When the gas-phase protolysis SnCl4 + HBr → SnBrCl3 + HCl is calculated with ωB97X-D3(BJ), the distance between the newly bonded Sn and Br atoms in the first product is 2.41 Å, the Mayer bond order of the new Sn-Br bond in the first product is 1.06, the Hirshfeld charge of Sn in the first product is 0.53 e, the length of the new hydrogen–chlorine bond in the second reaction product is 1.28 Å and the Mayer bond index for the H-Cl bond formed in the second product is 0.99.